Simulation summary

Formula & Space group & Case & Functional & net magnetization [μ_B/atom] \\
\hline
Pt4PdNi5 & P4/mmm & (101) surface, 10.6 Å film & DFT-HSE06 & 0.8 \\
YMnAu4 & P4/mmm & (110) surface, 5.0 Å film & DFT-PBEsol & 0.7 \\
Sc2Mn3Ge(10-10) & P6_3/mmc, hexagonal & t_film = 4.2 Å & DFT-r2SCAN & 1.2 \\
Fe3AlGe(10-11) & R-3m, rhombohedral & t_film = 8.4 Å & DFT-r2SCAN & 1.4 \\